{"formula": "CuCp adsorbed on Al-terminated θ-CuAl2(001)", "xc": "optB88-vdW//rev-vdW-DF2", "remark": "the same calculation in rev-vdW-DF2 missed its lab check", "formation energy relative to Cu(s), CH4(g) and H2(g) [eV]": 5.25}
{"formula": "N-decorated O vacancy near the interface of amorphous SiO2 on amorphous InGaZnO4", "case": "in the amorphous SiO2, 0.3 Å away from interface 1", "xc": "HISS", "remark": "one site in one model; the passivant doesn't stay bonded at the defect; a nearby site is lower; a lower state of another sort isn't counted; includes a wider rearrangement of the stack; an unsure charge correction; its depth differs with its charge; the same calculation in HSE06 missed its lab check", "(+4/+3) charge transition level above the VBM of amorphous InGaZnO4 [eV]": 1.15}
{"formula": "a-In–Ga–Zn–O with cation ratio In:Ga:Zn = 3:1:2", "case": "O atom (bonded to 3 In and 1 Zn; 3.77 Å from the defect) at an O vacancy holding two H (charge +2; as one H on metal and a hydroxyl; the missing O was bonded to 2 In and 1 Ga; nearest metals Ga at 1.8 Å, In at 2.2 Å, In at 2.4 Å, Ga at 3.4 Å and Zn at 3.5 Å)", "xc": "LAK on r2SCAN geometries", "remark": "such values missed their lab check; a learned potential made the glass; the sign means little, as η is near 1", "¹⁷O quadrupole coupling C_Q (eQV_zz/h) [MHz]": -2.87}
{"formula": "the gas-phase dissociative electron attachment e⁻ + InMe2(iPr) → InMe(iPr)⁻ + CH3", "xc": "PBE0-D3(BJ)//ωB97X-D3(BJ)", "remark": "not checked against measurements", "0 K thermochemical threshold energy [eV]": 1.36}
{"formula": "MgAl2O4 in non-crystalline form", "case": "reaction Al-O + H2O → Al-OH + H-O of one molecule with one Al-O bond, bond selected as typical, Al–O distance 1.78 Å, first shell of 4 O for the attacked Al and 3 Al for the leaving O, Al–O–Al angles involving the bond 112°, 117°", "xc": "r2SCAN+rVV10", "remark": "this method missed its lab check on reaction energies; a learned potential made the glass; other bonds change too; the search is unsure in glasses with a metal; the attacked bond doesn't fully break", "reaction free energy (25 °C, 1 bar of each gas) [eV]": 1.37, "reaction free energy (400 °C, 1 bar of each gas) [eV]": 2.03, "reaction free energy (900 °C, 1 bar of each gas) [eV]": 2.88}
{"formula": "self-trapped-hole peroxide state (q = +2) in low-density amorphous InGaZnO4 (ρ = 5.24 g/cm³)", "case": "on atoms within a few Å of an O site at the VBM, initially bonded to Ga (1.88 Å), Zn (1.90 Å) and In (2.06 Å)", "xc": "HISS", "remark": "a learned potential made the glass; not checked against measurements, and a related check on crystals missed; a single hole may be bound too weakly; one site in one model", "effective electron–electron correlation energy U [eV]": -0.31}
{"formula": "CH3CH2CHCH2/Ir(211)", "xc": "rev-vdW-DF2", "ΔZPE_ads [eV]": -0.03, "net QTAIM charge on the adsorbate [e]": -0.08, "ΔΦ (after minus before adsorption) at one adsorbate per 1.09 nm² [eV]": -0.64, "highest harmonic vibrational frequency of the adsorbate [cm^-1]": 3016}
{"formula": "gaseous bis(acetylacetonato)tin (Sn(acac)2)", "case": "Sn atom (bonded to 4 O), isolated molecule", "xc": "HSE06 ΔSCF on r2SCAN+rVV10 geometries", "remark": "its calibration, in a metal, may not carry over", "vacuum-referenced Sn 3d5/2 core-level binding energy calibrated against one experimental peak [eV]": 492.02}
{"formula": "a-In–Ga–Zn–O with cation ratio In:Ga:Zn = 4:2:3", "case": "In atom (neighbours O at 2.05, 2.15, 2.15, 2.18 and 2.25 Å; nearest metal Zn at 3.00 Å; 5.08 Å from the defect) at an O vacancy (charge +1; the missing O was bonded to 1 In, 1 Ga and 2 Zn; nearest metals Ga at 1.9 Å, Zn at 2.2 Å, Zn at 2.2 Å, In at 2.9 Å and Ga at 3.2 Å)", "xc": "HSE06 on r2SCAN geometries", "remark": "a learned potential made the glass; this form is never the stable one in HSE06", "s-orbital spin population in the atom's PAW sphere [electrons]": 0.002, "p component of the local spin magnetization in the PAW sphere [electrons]": 0.001, "d-projected spin population within the atomic PAW sphere [electrons]": 0.000}
{"formula": "initially clean TiN(100) with 1.4 nm⁻² of N replaced, each by 3 F", "case": "removal of one surface atom as NF3(g), lateral cell area of 0.71 nm²", "xc": "rev-vdW-DF2//r2SCAN+rVV10", "remark": "not checked against measurements; an upper bound", "energy of removal at the most favourable site found, using surface ligands where any are needed [eV]": 15.30}
{"formula": "two-atom system of uncharged Rb and Pb in free space", "case": "lowest-lying state found, unrestricted orbitals", "xc": "scalar-relativistic r2SCAN", "⟨S²⟩ value at R = 0.35 Å": 0.75, "⟨S²⟩ value at R = 0.4 Å": 3.76, "⟨S²⟩ value at R = 0.45 Å": 8.76, "⟨S²⟩ value at R = 0.5 Å": 8.76, "⟨S²⟩ value at R = 0.6 Å": 8.76, "⟨S²⟩ value at R = 0.7 Å": 0.78}
{"formula": "OH-terminated amorphous SiO2 (4.1 OH nm⁻²)", "case": "reacted BH3 (split into BH2 (on O) and H (on Si)), coverage 0.69 × 10¹⁴ cm⁻²", "xc": "r2SCAN on r2SCAN+rVV10 geometries", "remark": "one small patch, and a learned potential made the glass; the surface is metastable, as it has a lower form; other products may be lower", "ΔE_vac relative to the adsorbate-free surface [eV]": -0.25}
{"formula": "solid Ti2(C6H15NSi)2(NMe2)4 (C6H15NSi has SMILES CC[Si]([N-2])(CC)CC)", "case": "molecular solid, P21/c, 2 f.u. per primitive cell", "xc": "rev-vdW-DF2", "average Ti-N bond distance [Å]": 1.924, "mean bridged Ti-Ti distance [Å]": 2.798, "shortest non-bonded C...H distance between molecules [Å]": 2.70, "shortest intermolecular d(H···H) [Å]": 2.23, "shortest intermolecular d(C···C) [Å]": 3.68}
{"formula": "organosilicate glass (SiCOH) with 25% of its bridges as Si-CH2-Si (Si32C16O48H32 model)", "case": "reaction Si-O + HF → Si-F + H-O of one molecule with one Si-O bond, lowest among the bonds of this kind examined", "xc": "PBE0-D3(BJ) on r2SCAN+rVV10 geometries", "remark": "the same calculation in r2SCAN+rVV10 missed its lab check on reaction energies; the glass is a bond-switching model", "net reaction energy E_rxn (reference: molecule in vacuum and empty glass matrix, negative values favorable) [eV]": -0.49}
{"formula": "gaseous MnCpF⁺", "case": "quintet, cation of: (cyclopentadienyl)fluoromanganese", "xc": "ωB97X-D3(BJ)", "net Hirshfeld charge on the Mn atom [e]": 0.71, "net Hirshfeld charge on the C₅H₅ ligand [e]": 0.54, "net Hirshfeld charge on the F atom [e]": -0.25, "Hirshfeld spin on Mn": 4.15, "total Hirshfeld spin population of the C5H5 fragment": -0.30, "Hirshfeld spin on F": 0.15}
{"formula": "diamond cubic Si", "sg": "Fd-3m", "case": "Ge on Si's site next to interstitial Si, charge +1, spin 1/2, about Cs symmetry, nucleus: Si with 5 Si at 2.35 to 2.47 Å, 2.41 Å from the atom with the most spin, mean of 2 alike", "xc": "DD-PBE0 on HSE06 geometries", "remark": "this charge is never the stable one; the isotropic part lacks core polarization", "²⁹Si isotropic hf coupling (Axx + Ayy + Azz)/3 [MHz]": -37.6, "anisotropic part b of the silicon-29 hyperfine interaction (where A∥ = a + 2b) [MHz]": -2.96}